First-principles data

At the r²SCAN level, MgY<sub>2</sub>Rh<sub>2</sub> (Immm, #71) (pressurized to 6 GPa) shows a density of states within about 0.2 eV of the Fermi level of 0.488 states/eV per atom.
According to OFR2, YPd (Cmcm, #63) (uniaxially strained by -2.4% along [010]) has a density of states within about 0.2 eV of the Fermi level of 0.656 states/eV per atom, a mean Fermi velocity of 4.796 10⁵ m/s, an energy relative to the unstrained cell of 3.599 meV/atom and a uniaxial stress, positive in tension of -2.388 GPa.
According to PBEsol, Zr<sub>2</sub>Co (I4/mmm, #139) has a density of states within about 0.2 eV of the Fermi level of 1.082 states/eV per atom, a mean Fermi velocity of 2.901 10⁵ m/s, a spin polarisation near the Fermi level of -12.65 %, a shear modulus (Hill average) of 43.73 GPa, a Young's modulus (Hill average) of 117.9 GPa and an elastic constant C11 of 211.3 GPa.
At the PBEsol level, AuInSn (P6<sub>3</sub>mc, #186) shows a density of states within about 0.2 eV of the Fermi level of 0.439 states/eV per atom, a Drude plasma energy (mean over directions) of 7.013 eV, a Drude plasma energy (in the basal plane) of 7.369 eV, a Drude plasma energy (along c) of 6.242 eV, a resistivity times mean free path, ρλ (mean over directions) of 10.38 10⁻¹⁶ Ω m² and a resistivity times mean free path, ρλ (in the basal plane) of 9.623 10⁻¹⁶ Ω m².
At the PBEsol level, ordered K<sub>0.5</sub>Li<sub>0.5</sub>BeSb (P-3m1, #164) (in the KLiBe<sub>2</sub>As<sub>2</sub> lattice) shows a density of states within about 0.2 eV of the Fermi level of 0.088 states/eV per atom.
At the PBEsol level, Pb<sub>2</sub>C (I-4m2, #119) shows a density of states within about 0.2 eV of the Fermi level of 0.506 states/eV per atom.
According to PBEsol, Mg<sub>2</sub>Ge (P4/nmm, #129) has a density of states within about 0.2 eV of the Fermi level of 0.286 states/eV per atom, a shear modulus (Hill average) of 30.39 GPa, a Young's modulus (Hill average) of 76.49 GPa, an energy relative to the Fm-3m structure of 73.97 meV/atom, a Poisson's ratio (Hill average) of 0.259 and a longitudinal speed of sound in a polycrystal of 5.302 km/s. Experiment gives Mg2Ge (Fm-3m) a shear modulus of 46.8 GPa (Voigt average from measured stiffnesses).
At the TASK level, ZrPtSe<sub>2</sub>Te<sub>2</sub> (P3m1, #156) (uniaxially strained by +1.5% along [11-20], zero transverse strain) shows a density of states within about 0.2 eV of the Fermi level of 0.103 states/eV per atom.
At the HSE06 level, ScLaAgCu (F-43m, #216) shows a density of states within about 0.2 eV of the Fermi level of 0.557 states/eV per atom.
At the LDA level, In<sub>3</sub>O<sub>4</sub>I (P4/mmm, #123) shows a density of states within about 0.2 eV of the Fermi level of 0.166 states/eV per atom.
According to rVV10, TaMoSe<sub>2</sub>Te<sub>2</sub> (P3m1, #156) (+1.6% biaxial (0001) strain at constant perpendicular cell length) has a density of states within about 0.2 eV of the Fermi level of 0.539 states/eV per atom, an energy relative to the unstrained cell of 6.145 meV/atom and a mean in-plane stress, positive in tension of 2.421 GPa.
According to HSE06, Cr<sub>2</sub>Ni (Fd-3m, #227) has a density of states within about 0.2 eV of the Fermi level of 0.727 states/eV per atom.
According to vdW-DF3-opt1, Y<sub>2</sub>ZnSi<sub>2</sub> (Immm, #71) has a density of states within about 0.2 eV of the Fermi level of 0.715 states/eV per atom.
According to optB88-vdW, ZrSe<sub>2</sub> (R-3m, #166) (in the ZrS<sub>2</sub> lattice) has a density of states within about 0.2 eV of the Fermi level of 0.123 states/eV per atom.
According to PBEsol, CuSnAsSe (R3m, #160) has a density of states within about 0.2 eV of the Fermi level of 0.112 states/eV per atom, a shear modulus (Hill average) of 25.03 GPa, a Young's modulus (Hill average) of 66.34 GPa, an elastic constant C11 of 102.9 GPa, an elastic constant C12 of 49.24 GPa and an elastic constant C13 of 37.11 GPa.
According to HISS, Sc<sub>2</sub>ZnAl<sub>3</sub> (R-3m, #166) has a density of states within about 0.2 eV of the Fermi level of 0.510 states/eV per atom.